Simulation summary

Compound  Space group  Case  Theory  Result
In2Ga3BSb6  P3m1  -  PET-MAD-S 1.6 (machine-learned potential)  average volume per atom 29.0 Å³/atom
MoGeSi  I4mm  -  PET-OMAD-S (machine-learned potential)  average volume per atom 14.0 Å³/atom
Li2SrTa2O7  I4/mmm  -  r2SCAN meta-GGA  electron band mass 0.45 mₑ
AlB3N4  P-43m  +4.5% uniaxial strain along [111], other dimensions held  HSE06@PBE  calculated energy gap 4.87 eV